PBEsol gives Ge2Pb7C3 [Cm] an atomic volume of 23.6 Å³ per atom. SevenNet-0 (machine-learned potential) predicts that LaFeSi [P4/nmm] has an atomic volume of 20.1 Å³ per atom. PET-OMat-S (machine-learned potential) gives CuAu-type NiPt (+1.2% biaxial strain parallel to (100)) an atomic volume of 13.5 Å³ per atom. Tersoff (force field) gives ordered Si0.3Ge0.7 [I-4m2] (uniaxially strained by +1.6% along [100]) an atomic volume of 22.0 Å³ per atom. SevenNet-0 (machine-learned potential) predicts that Ba6SnO8 [Fm-3m] has an atomic volume of 21.5 Å³ per atom. r²SCAN gives CdHgOTe [P-4] (+1.5% biaxial strain parallel to (001)) an atomic volume of 24.7 Å³ per atom. PET-MAD-S 1.6 (machine-learned potential) gives SnPb4Se5 [R-3m] (uniaxially strained by +1.2% along [1-100]) an atomic volume of 29.3 Å³ per atom. r2SCAN+D3(BJ) predicts that Sb2S7 [P-1] has an atomic volume of 26.3 Å³ per atom. r²SCAN predicts that BaCu2O3 [Cmmm] has an atomic volume of 14.9 Å³ per atom. PBEsol predicts that In3GaAs4 [I4/mmm] has an atomic volume of 21.7 Å³ per atom. PBEsol gives Ca3Sc3Sn2TaO14 [P321] (pressure: 3 GPa) an atomic volume of 13.5 Å³ per atom. PBEsol gives Y2ReRu2 [Immm] an atomic volume of 19.7 Å³ per atom.